Simulation summary

According to transition-state theory on r²SCAN+rVV10, the reaction O-H* + Hf(NMe2)4 → O-Hf(NMe2)3* + HNMe2 (Hf(NMe2)4 = tetrakis(dimethylamido)hafnium) at a full inhibitor layer of aniline (bound by aniline + OH* → C6H6N* + H2O; 2.7 per nm²), less one molecule per cell, on amorphous TiO2 film surface with an areal OH density of 4.1/nm² (1.46 nm² cell, gas at 10 Pa) (remark: not checked against measurements; one patch of a glass that a learned potential made; the separated products may be too high; with estimated vibrations) has an Arrhenius-form activation energy for release of the gaseous product from the surface at 250 °C of 1.17 eV, a log10 of the product desorption prefactor in s⁻¹ (250 °C) of 18.0 and a base-10 logarithm of the product desorption rate constant in s⁻¹ at 250 °C of 6.8.
At the scalar-relativistic r²SCAN level, an isolated system of one neutral selenium atom and one neutral iridium atom (lowest electronic state found, spin-unrestricted) shows an expectation value of the total spin-squared operator S² at r = 0.35 Å of 0.79, an expectation value of the total spin-squared operator S² at r = 0.4 Å of 0.77, an expectation value of the total spin-squared operator S² at r = 0.45 Å of 0.77, an expectation value of the total spin-squared operator S² at r = 0.5 Å of 0.76, an expectation value of the total spin-squared operator S² at r = 0.6 Å of 0.76 and an expectation value of the total spin-squared operator S² at r = 0.7 Å of 0.76.
According to r²SCAN+rVV10//rev-vdW-DF2, the dissociation of Rh(cyclo[C(CHCH3)CHCHCHCH])(CHD)* into Rh(CHD)* and cyclo[C(CHCH3)CHCHCHCH]* on the Rh(211) surface (chd: 1,3-cyclohexadiene) (remark: the same calculation in rev-vdW-DF2 missed its lab check; the slab's lower magnetic state isn't used) has an activation energy (Ea) relative to the adsorbed reactant state of 0.31 eV.
According to HSE06 on r²SCAN geometries, Si (Fd-3m) with Bi on 1.85% of the Si sites (9.2×10²⁰ cm⁻³) (periodic array of neutral dopants, at the undoped r2SCAN lattice, no spin-orbit coupling) (remark: this method missed its lab check) has an optical mass m_opt of the unperturbed host bands filled to the same electron concentration of 0.355 m_e and an unscreened ħω_p (undoped host, rigid bands, same electron concentration) of 1.89 eV.
According to ωB97M-V/SMD//B3LYP-D4, the aqueous cleavage of the Si-O bond of Si(OH)F2-OSiH3 (a cluster model of SiO2) by water (helped by NH4⁺) (3 further explicit waters, etchant at 1 mol/L, associative path) (remark: this method missed its lab check; in ωB97M-V/SMD it lies below a neighboring minimum, so is no barrier from that side) has a relative Gibbs energy of TS2 (hydrogen transfer, 25 °C, separated reactants as zero) of 34.9 kJ/mol, a free energy of the H-transfer transition state TS3 relative to the isolated reactants at 25 °C of 48.1 kJ/mol and a ΔG_TS4 relative to the sum of the isolated reactants (Si-O scission, T = 25 °C) of 49.0 kJ/mol.
According to r²SCAN with HSE06 band edges, the N interstitial in zinc-blende ZnSe (F-43m) (remark: a lower state may be missing; the host's gap may be too narrow) has a (0/+) donor level above the valence band of 0.70 eV, a (0/+) donor level below the conduction band of 1.72 eV, a (−/0) acceptor level above the valence band of 1.84 eV and a (−/0) acceptor level below the conduction band of 0.58 eV.
According to ωB97X-D3(BJ), gaseous RuI(CO)2 (name: dicarbonyliodoruthenium) has a zero-point vibrational energy of 0.474 eV, a lowest harmonic wavenumber ν̃_min of 40 1/cm and a highest harmonic vibrational frequency of 2173 1/cm.
At the r²SCAN+rVV10 level, the etch step (*O)2SiF2 + H2O(g) → (*O)SiF2(OH) + *OH (H2O breaking the Si-O back bond; once the site has reacted with 1 HF) on amorphous SiO2 with 1.4 free OH per nm² (at the Si that starts bonded to F at 1.58, F at 1.58, O at 1.59 and O at 1.60 Å, whose 1.60 Å bond breaks, 1.45 nm² cell) (remark: not checked against measurements; one patch of a glass that a learned potential made; one site of one small amorphous model; the surface is metastable, as it has a lower form) shows a ΔE_ads prior to reaction (< 0 when bound) of -0.45 eV, a relative energy of the product (separated reactants = 0) of -0.11 eV and a reaction energy ΔE at the best site identified (product minus isolated reactants) of -0.49 eV.